1. LaIBr (No. 187), Br_I (q = 0), 24-atom cell: PBE+D3(BJ) (remark: doubtful) density of states within about 0.4 eV of the Fermi level 0.854 states/eV per atom
2. In2AlP2As (No. 44): DFT-PBE energy of formation -0.3 eV/atom
3. ZrAg (No. 166): DFT (LDA) density of states within about 0.4 eV of the Fermi level 0.958 states/eV per atom
4. Sn5S7Se3 (No. 8): PBE+D3(BJ) mean spacing of the layers 5.887 Å